{"formula": "Fe₄Co₂SnSi", "sg": "P4̄m2, tetragonal", "case": "point defect Ge_Sn, 12.5% Ge", "xc": "r2SCAN", "density of states within about 0.4 eV of the Fermi level [states/eV per atom]": 0.628, "spin polarisation near the Fermi level [%]": -40.97, "net spin moment of the cell [μB]": 96.65, "largest spin moment on one atom [μB]": 2.954}
{"formula": "Sn₄Cd₃HgS₈", "sg": "P3̄m1, trigonal", "xc": "PBEsol", "density of states within about 0.4 eV of the Fermi level [states/eV per atom]": 0.273}
{"formula": "CoGaSn", "sg": "F4̄3m, cubic", "case": "point defect Si_Ga, 1 in 8", "xc": "LDA", "density of states within about 0.4 eV of the Fermi level [states/eV per atom]": 0.677}
{"formula": "Mn2Fe2Co3Ni9", "sg": "Pmm2", "case": "Au substituting for Ni (site 7 of 9), 11.1% Au", "xc": "HSE12", "remark": "doubtful: the cell isn't fully relaxed", "density of states within about 0.4 eV of the Fermi level [states/eV per atom]": 0.215, "spin polarisation near the Fermi level [%]": -10.20, "net spin moment of the cell [μB]": 27.6, "largest spin moment on one atom [μB]": 4.188}